{"compound": "wurtzite GaN", "space_group": "P63mc", "system": "Sb on Ga's site, net spin 0 μB at charge +2 and 1 μB at charge +1", "method": "HSE", "remark": "from an extrapolated curve; such values missed their lab check", "reorganisation energy λ for q = +1, starting at the q = +2 equilibrium geometry [eV]": 0.57, "Huang–Rhys factor S for relaxation in charge state +1 from the geometry of charge state +2": 12}
{"compound": "reduced-density amorphous InGaZnO₄ (ρ = 5.24 g cm⁻³)", "system": "Ga atom (with a share of the trapped electrons; neighbours O at 1.87, 1.88 and 1.92 Å; nearest metal Ga at 2.57 Å; 1.5 Å from the defect) at an O vacancy (charge 0; the missing O was bonded to 2 Ga and 2 Zn; nearest metals Ga at 1.5 Å, Ga at 1.6 Å, Zn at 2.5 Å, Zn at 3.3 Å and Zn at 3.6 Å)", "method": "LAK on r2SCAN geometries", "remark": "such values missed their lab check; a learned potential made the glass", "nuclear quadrupole coupling constant C_Q of ⁷¹Ga [MHz]": 21.4, "EFG tensor asymmetry": 0.73}
{"compound": "one Hf atom on free-standing pristine monolayer 1H-MoS2", "method": "HSE06+rVV10 on r2SCAN+rVV10 geometries", "remark": "not checked against measurements; a trap on the path costs more to leave; assumes that the spin changes freely", "energy barrier for passing through the monolayer from the landing site [eV]": 1.99}
{"compound": "bond scission of adsorbed CH₂C(C)O that gives CHC(C)O* and H* on molybdenum (110)", "method": "harmonic transition-state theory on r2SCAN+rVV10//rev-vdW-DF2", "remark": "the same calculation in rev-vdW-DF2 missed its lab check on barriers", "log10 of the forward rate constant in s⁻¹ at 200 °C": 3.5, "log10 of the forward rate constant in s⁻¹ at 300 °C": 5.2, "log10 of the forward rate constant in s⁻¹ at 400 °C": 6.3, "log10 of the reverse rate constant in s⁻¹ at 300 °C, per site at unit coverages": 3.9}
{"compound": "amorphous SiO2 with 4.1 OH per nm², carrying the product of O-H* + RuCpEt(CO)2 → O-Ru(C5H5)(CO)2* + C2H6", "system": "reaction Ru(C5H5)(CO)2* + H2 → RuH(CO)2* + CpH, 1.45 nm² cell, gas at 10 Pa", "method": "transition-state theory on rev-vdW-DF2//r2SCAN+rVV10", "remark": "not checked against measurements; one patch of a glass that a learned potential made; the precursor's own reaction is doubtful; the slab has a lower form; with estimated vibrations", "decadic logarithm of the rate coefficient in s⁻¹ for reaction out of the adsorbed state at 250 °C": -5.5}
{"compound": "pristine NiSi(010) in the Pnma setting with b as the smallest lattice parameter", "system": "surface Ni atom (bonded to 4 Si, and to C of the adsorbate; 0.3 Å above the adsorbate-free surface's top heavy atom) beside intact adsorbed CO, coverage = 0.89/nm2", "method": "r2SCAN ΔSCF on r2SCAN+rVV10 geometries", "remark": "its lab check passed, but had no case like this; the thin slab distorts; the surface is metastable, as it has a lower form", "binding energy offset of the nickel 2p3/2 photoemission peak from the substrate's own peak [eV]": -0.05, "initial-state contribution to the Ni 2p3/2 core-level shift relative to the substrate peak [eV]": -0.04, "Ni 2p3/2 XPS shift due to final-state effects, measured from the substrate's own peak [eV]": -0.01}
{"compound": "bond scission of adsorbed CH₂C(C)C(C)CHO that gives CH₂C(C)C(C)CO* and H* on ruthenium (0001)", "method": "rev-vdW-DF2", "remark": "this method missed its lab check", "activation energy from the adsorbed reactant [eV]": 0.79}
{"compound": "Fe/1T-TiS₂ monolayer with one upper-face S monovacancy (one Fe atom, no substrate)", "method": "HSE06+rVV10 on r2SCAN+rVV10 geometries", "remark": "not checked against measurements", "out-of-plane diffusion barrier across the sheet from the top side, from the landing site [eV]": 1.06, "penetration barrier from below, relative to the landing site [eV]": 1.14}
{"compound": "reaction Ni(dmap)2* → Ni(CH3N(CH3)CH2C(CH3)O)(dmap)* + H* on Ni-terminated δ-Ni2Si(100) (axes b < a < c)", "system": "dmap: 1-dimethylamino-2-propoxide", "method": "RPBE//rev-vdW-DF2", "remark": "the barrier may be too low, as DFT didn't follow the whole path", "activation energy from the adsorbed reactant [eV]": 1.28, "energy of the activated complex relative to the reactant in the gas phase [eV]": 0.91}
{"compound": "amorphous mixed oxide of indium, gallium and zinc in the atomic proportions 3:1:2", "system": "O atom (bonded to 1 In and 3 Zn; 3.39 Å from the defect) at an O vacancy holding one H (charge +1; as H on metal; the missing O was bonded to 1 In, 1 Ga and 2 Zn; nearest metals Zn at 2.0 Å, Zn at 2.0 Å, In at 2.5 Å, Ga at 2.9 Å and Ga at 3.2 Å)", "method": "r²SCAN", "remark": "not checked against measurements; a learned potential made the glass; without the cell's charged background, about 0.2 eV higher per unit of positive charge; with the core hole its sign may differ", "initial-state O 1s binding energy relative to the average for oxygen in the defect-free film [eV]": 0.04, "change in the atom's initial-state O 1s binding energy on introducing the defect [eV]": 0.02}
{"compound": "clean Cu(111)", "system": "reaction C4H10N* + H2O → BuNH2 + OH* at a full inhibitor layer of butylamine (bound by BuNH2 → C4H10N* + ½ H2; 6.1 per nm²), slab cell with a surface area of 1.48 nm²", "method": "rev-vdW-DF2//r2SCAN+rVV10", "remark": "r2SCAN+rVV10 missed its lab check on layers' densities and losses; an unconfirmed saddle", "transition-state energy relative to the separated reactants [eV]": 0.36, "largest barrier from a minimum on the path itself [eV]": 0.01}
{"compound": "bare monoclinic WO3(001)", "system": "ordered monolayer of the amine C4H11N (R-NH2 → RNH2*, R = butyl), 1.84 molecules per nm², 1 per cell", "method": "optB88-vdW on rev-vdW-DF2 geometries", "remark": "not checked against measurements", "ΔE_rxn per molecule (vs uncoated surface + gas, negative if favourable) [eV]": -1.98}